second transition state in the aqueous oxidation of the Si-Si bond of SiH2(SiH3)-SiH3 (a cluster model of silicon) by H2O2 with F⁻, 3 further explicit waters, etchant at 1 mol/L, its parts already together, multistep oxidation; at this point: Si-O forms, Si-Si breaks, O-O breaks and 4 H transfers by B3LYP-D4/C-PCM -> Si–Si distance to the leaving group 2.463 Å, imaginary frequency magnitude 526 cm⁻¹, length of the partially formed Si-O bond 2.552 Å, angle of the bond being formed to the leaving-group bond 42 °